Simulation summary

Crystal & Symmetry & System & Functional & Remark & Result \\
\hline
a single W adatom on one layer of pseudomorphic Ir on Cu(111) & - & - & DFT-PBEsol & not checked against measurements; the adatom is metastable, as it's lower once it enters or rearranges the surface; the adatom is partly embedded, or the surface buckles under it; the added element's arrangement is assumed & lowest-barrier direction's hop activation energy 0.427 eV; activation barrier for atomic exchange between the adatom and the surface layer 0.696 eV \\
diamond cubic Si & Fd-3m & Au on Si's site next to interstitial C, net spin 1 μB at charge 0 and 0 μB at charge -1 & DFT (r2SCAN) & the spin is unsure; the same atoms are lower as another defect; may be a broken-symmetry spin state; this method missed its lab check & ε(-1/0) − E$_v$ 0.40 eV; E$_c$ − ε(-1/0) 0.37 eV \\
HfZrO4 & Pc & Sr on Hf's site next to Ta on Hf's site, polar orthorhombic phase, Hf and Zr in alternate (001) planes, charge 0, spin 1/2, about C1 symmetry, nucleus: O with 1 Hf at 2.08 Å, 1 O at 2.08 Å, 1 Zr at 2.10 Å and 1 Sr at 2.33 Å, with the most spin & PBEsol on HSE06 geometries & this charge is never the stable one & isotropic ¹⁷O HFCC -36.3 MHz; axial component of the ¹⁷O hyperfine tensor, (A∥ − A$_{iso}$)/2 -78.5 MHz; eQV_zz/h at the ¹⁷O nucleus -7.61 MHz; ∫(ρ↑ − ρ↓) dV over the atom's Voronoi cell 0.499 electrons \\
amorphous InGaZnO4 of low density (4.75 g/cm³) & - & O atom (bonded to 1 In and 3 Zn; 3.33 Å from the defect) at an O vacancy (charge +2; the missing O was bonded to 1 In and 3 Zn; nearest metals Zn at 2.0 Å, Zn at 2.5 Å, In at 2.5 Å, Zn at 2.9 Å and Zn at 3.2 Å) & DFT (r2SCAN) & not checked against measurements; a learned potential made the glass; without the cell's charged background, about 0.2 eV higher per unit of positive charge; with the core hole its sign may differ & initial-state O 1s core-level binding energy shift relative to the O average in the defect-free film 0.48 eV; O 1s binding energy shift in the initial-state approximation, relative to the same atom without the defect 0.01 eV \\
bare (0001)-oriented β-Si$_3$N$_4$ surface & - & N atom (bonded to 2 C and Ta, and to Si of the surface; one of 2 alike) of intact adsorbed Ta(NtBu)(NEt2)3, 0.67 nm⁻² coverage & HSE06 ΔSCF on r²SCAN+rVV10 geometries & its lab check passed, but had no case like this; the surface is metastable, as it has a lower form & E$_B$(N 1s) (adsorbate-free surface E$_{vac}$ = 0, calibrated to one experimental line) 404.93 eV; E$_B$(N 1s) − E$_B$(substrate N 1s) 2.28 eV \\
SiO2 on Si(001) under 1.5% biaxial compression & - & O atom (bonded to 2 Si at 1.60 to 1.64 Å with an angle of 142°; 2.7 Å from the defect's centre; 1.7 Å into the Si from the interface) at interstitial O (charge 0; 0.1 Å into the Si from the interface) in a stack & PBEsol ΔSCF on HSE06 geometries & atoms' shifts narrowly missed their lab check; one small model of the interface; includes this model's interface dipole & core-level shift (CLS) of O 1s from its mean binding energy inside the pristine (defect-free) amorphous SiO$_2$ -1.32 eV; O 1s binding energy shift due to initial-state effects, relative to the line averaged over the interior of the amorphous SiO$_2$ before the defect is introduced -0.05 eV; final-state relaxation component of the oxygen 1s photoemission shift from the average line inside the amorphous SiO$_2$ before the defect is introduced -1.27 eV \\
Mn substituting for Al at the coincidence interface of Al-terminated θ-CuAl2(001) with two sheets of graphene & - & most compressed Al lattice site, one substitutional solute per 1.08 nm² of interface, 3:20 surface-cell coincidence, 15° rotation between lattices, graphene strain 3.5% / -0.4% & r²SCAN+rVV10 & not checked against measurements; an idealized interface, with no sites tried inside the graphene & solute segregation energy, referenced to a substitutional site in bulk CuAl$_2$ (negative values favour segregation) 0.06 eV \\
amorphous Hf2Si2O5N2 & - & reaction Hf-N + HCl → Hf-Cl + H-N of one molecule with one Hf-N bond, at one 2.41 Å bond picked as typical, with the attacked Hf bonded to 5 O and 3 N, and the leaving N to 2 Si and 2 Hf at angles of 90°, 97° and 129° to the bond & rev-vdW-DF2 on r²SCAN+rVV10 geometries & the same calculation in r2SCAN+rVV10 missed its lab check on reaction energies; a learned potential made the glass; other bonds change too; the search is unsure in glasses with a metal; the molecule falls apart with no barrier; the attacked bond doesn't fully break & Δ$_r$E relative to the infinitely separated molecule and glass, negative if exoergic 0.26 eV \\
Ti$_2$AlC & P6$_3$/mmc & single additional W atom, having replaced one Ti by kick-out, that Ti pushed off its site & DFT (r2SCAN) & - & μ(W) 0.06 Bohr magnetons; Ω$_{rel}$ 11.6 Å3; closest W-C contact 2.08 Å; closest W-Ti contact 2.62 Å \\
MoSi2 & I4/mmm & K on Mo's site & DFT (r2SCAN) & - & partial charge on potassium from Bader analysis 0.45 e; μ(K) 0 Bohr magnetons; Ω$_{rel}$ 16.8 Å3; closest K-Si contact 2.74 Å; closest K-Mo contact 3.21 Å \\
sapphire (Al$_2$O$_3$) & - & carbon at the oxygen position complexed with carbon at the aluminum position, charge 0, spin 1/2, about C1 symmetry, nucleus: O with 4 Al at 1.86 to 1.98 Å, 2.78 Å from the atom with the most spin & hybrid DFT (HSE06) & - & ¹⁷O HFC principal value A$_{ii}$ (lowest in magnitude) -9.95 MHz; oxygen-17 hyperfine interaction tensor eigenvalue with the middle absolute value -10.0 MHz; principal component of A(¹⁷O) with the largest absolute value -28.2 MHz; core correction A$_{1c}$ to the ¹⁷O Fermi-contact hyperfine coupling 4.62 MHz \\
wurtzite AlN & - & nitrogen self-interstitial complexed with sulfur at the nitrogen position, q = 0, point group Cs & RPBE at r²SCAN's lattice & - & S–N bond length at the defect (72-site supercell, single k-point) 1.698 Å \\